At the r2SCAN meta-GGA level, CuCa2F8 (space group #12) shows an electron density-of-states effective mass of 11 mₑ, an effective DOS Nc (T = 300 K) of 8.5e+20 cm⁻³, a gap to the next-higher conduction band in the same spin channel of 0.58 eV, an effective mass (holes) of 8.6 mₑ, a density-of-states mass md* for holes of 17 mₑ and an effective density of states in the valence band at 300 K of 1.7e+21 cm⁻³.

At the r2SCAN meta-GGA level, DyP5 (space group P21/m) shows an electron density-of-states effective mass of 0.72 mₑ, an effective DOS Nc (T = 300 K) of 1.5e+19 cm⁻³, an energy separation to the next conduction band of 0.73 eV, an effective mass (holes) of 0.74 mₑ, a density-of-states mass md* for holes of 0.76 mₑ and an effective density of states in the valence band at 300 K of 1.7e+19 cm⁻³.